Simulation summary

SevenNet-l3i5 (machine-learned potential) gives monoclinic Ni3Sb2PCl (C2) (ε = -3% along [001], all other strain components zero) a strain energy per atom of 5.305 meV/atom and a σ_uniaxial (tensile > 0) of -3.440 GPa.
GW (G0W0@PBE) predicts that wurtzite zinc sulfide has a calculated bandgap energy of 3.2 eV. In experiments on it, the band gap is 3.91 eV (2H, 2 K, gap at Gamma).